First-principles data

Crystal & Symmetry & Theory & Remark & Mixing energy relative to Li$_3$LaAg$_4$ and Li$_3$LaAu$_4$ in the R-3m structure [meV/atom] \\
\hline
Li$_6$La$_2$Ag$_7$Au & #6 & r2SCAN & doubtful: it includes the strain energy of another functional's geometry & -13.06 \\